Computed values

According to DFT-r2SCAN, monoclinic ordered Si₀.₆₂₅Ge₀.₃₇₅ (space group Cm) (remark: doubtful) has an enthalpy of mixing ΔH_mix with respect to pure C2/m silicon and C2/m germanium of 6.607 meV atom⁻¹.